RPBE on rescaled PBEsol geometries gives adsorbed atomic C on the (110) surface of Mo (space group Im-3m) (unreconstructed, with the step along [1-11], on the vicinal (5 4 -1) surface with terraces 11.5 Å wide, one C per 8.1 Å of step, with C at the step, bonded to 2 Mo of the step's edge and 2 Mo of the terrace) (remark: not checked against measurements) an energy relative to its best terrace site of 0.08 eV.
RPBE on rescaled PBEsol geometries predicts that H atom adsorption on the (111) surface of Pt (space group Fm-3m) (stepped (557) face without reconstruction, close-packed A ledges with square microfacets, 13.6 Å terrace width, one H adatom per 8.3 Å of ledge, sitting in an hcp hollow halfway across the terrace and binding 3 terrace Pt atoms) (remark: not checked against measurements; a single point with large forces left, so relaxing it would change the energy) has an energy relative to its best terrace site of 0.09 eV.
DFT (PBEsol) gives H atom adsorption on the (111) surface of Cu (space group Fm-3m) (surface: unreconstructed (557), step type: A, terrace width: 12.4 Å, step length per H: 7.6 Å, site: fcc hollow at step, coordination: 1 Cu (edge) + 2 Cu (terrace)) (remark: not checked against measurements) an energy relative to its best terrace site of -0.01 eV.
DFT (PBEsol) gives adsorbed atomic Cl on the (111) surface of Ag (space group Fm-3m) (unreconstructed, with the A step (close-packed, with a square microfacet), on the vicinal (557) surface with terraces 14.1 Å wide, one Cl per 8.6 Å of step, with Cl in the terrace's middle, bonded to 2 Ag of the terrace) (remark: not checked against measurements) an energy relative to its best terrace site of 0.09 eV.
RPBE on rescaled PBEsol geometries gives H atom adsorption on the (0001) surface of Ru (space group P6_3/mmc) (unreconstructed, with the A step (close-packed, with a square microfacet), on the vicinal (01-19) surface with terraces 10.5 Å wide on average, between A and B steps in turn, one H per 8.1 Å of step, with H at the step, in an fcc hollow, bonded to 1 Ru of the step's foot and 2 Ru of the terrace) (remark: not checked against measurements) an energy relative to its best terrace site of 0.05 eV.